Crystal, Symmetry, System, Functional, Ionization potential [eV]
KPF6, "R-3, No. 148", "(11-20) face, 11.0 Å slab", r2SCAN+D3(BJ)-ATM, 9.67